{"formula": "Pt2CaSr3", "sg": "P-4m2", "xc": "phonons alone in PBEsol, at 300 K", "electronic mean free path ℓ at T = 300 K [nm]": 48.0}
{"formula": "HfSiAs", "sg": "P4/nmm", "xc": "phonons alone in PBEsol, at 300 K", "electronic mean free path ℓ at T = 300 K [nm]": 9.9}
{"formula": "TlNbZrC", "sg": "P-6m2", "xc": "phonons alone in PBEsol, at 300 K", "electronic mean free path ℓ at T = 300 K [nm]": 9.3}
{"formula": "YTe", "sg": "P6_3/mmc", "xc": "phonons alone in PBEsol, at 300 K", "electronic mean free path ℓ at T = 300 K [nm]": 4.5}
{"formula": "Os3RuZr4", "sg": "I4/mmm", "xc": "phonons alone in PBEsol, at 300 K", "electronic mean free path ℓ at T = 300 K [nm]": 42.0}
{"formula": "SnLa2SbTe2", "sg": "P-4m2", "xc": "phonons alone in PBEsol, at 300 K", "electronic mean free path ℓ at T = 300 K [nm]": 4.9}
{"formula": "CoYC2", "sg": "Amm2", "xc": "phonons alone in PBEsol, at 300 K", "electronic mean free path ℓ at T = 300 K [nm]": 5.7}
{"formula": "GaVOs2", "sg": "Fm-3m", "xc": "phonons alone in PBEsol, at 300 K", "electronic mean free path ℓ at T = 300 K [nm]": 8.7}
{"formula": "Ni2LiNaGe2", "sg": "P4mm", "xc": "phonons alone in PBEsol, at 300 K", "electronic mean free path ℓ at T = 300 K [nm]": 3.9}
{"formula": "SrPdSi", "sg": "P213", "xc": "phonons alone in PBEsol, at 300 K", "electronic mean free path ℓ at T = 300 K [nm]": 13.4}
{"formula": "In2CdLu", "sg": "P4/mmm", "xc": "phonons alone in PBEsol, at 300 K", "electronic mean free path ℓ at T = 300 K [nm]": 16.6}
{"formula": "PbZr2H", "sg": "I4/mcm", "xc": "phonons alone in PBEsol, at 300 K", "electronic mean free path ℓ at T = 300 K [nm]": 4.0}
{"formula": "Al5W", "sg": "P6_322", "xc": "phonons alone in PBEsol, at 300 K", "electronic mean free path ℓ at T = 300 K [nm]": 22.8}
{"formula": "Sc4CS3", "sg": "R-3m", "xc": "phonons alone in PBEsol, at 300 K", "electronic mean free path ℓ at T = 300 K [nm]": 7.1}
{"formula": "CsCl-type PdLi", "sg": "Pm-3m", "xc": "phonons alone in PBEsol, at 300 K", "electronic mean free path ℓ at T = 300 K [nm]": 31.3}
{"formula": "InTi2B", "sg": "P6_3/mmc", "xc": "phonons alone in PBEsol, at 300 K", "electronic mean free path ℓ at T = 300 K [nm]": 5.9}
{"formula": "CuZrGe", "sg": "I4/mmm", "xc": "phonons alone in PBEsol, at 300 K", "electronic mean free path ℓ at T = 300 K [nm]": 14.4}
{"formula": "AlPtIrLi", "sg": "F-43m", "xc": "phonons alone in PBEsol, at 300 K", "electronic mean free path ℓ at T = 300 K [nm]": 42.6}
{"formula": "ZnCuPd2", "sg": "P4/mmm", "xc": "phonons alone in r²SCAN, at 300 K", "electronic mean free path ℓ at T = 300 K [nm]": 53.9}
{"formula": "CoLiGe", "sg": "P4/nmm", "xc": "phonons alone in PBEsol, at 300 K", "electronic mean free path ℓ at T = 300 K [nm]": 12.2}
{"formula": "PbYCa2H4", "sg": "P4/mmm", "xc": "phonons alone in PBEsol, at 300 K", "electronic mean free path ℓ at T = 300 K [nm]": 10.1}
{"formula": "Cd2Ca", "sg": "Imma", "xc": "phonons alone in PBEsol, at 300 K", "electronic mean free path ℓ at T = 300 K [nm]": 7.5}